Q: What does rSCAN give for Mg2YPO6 (R3)?
A: The electron band mass is 1.26 m0.